First-principles data

crystal & space group & functional & remark & energy of mixing from SiGe and SiC in the F-43m structure [meV/atom] \\
\hline
Si$_{2}$GeC & P$\bar{4}$m2 & PET-OMat-S (machine-learned potential) & doubtful: the cell and its end members may not have kept one structure & 405.9 \\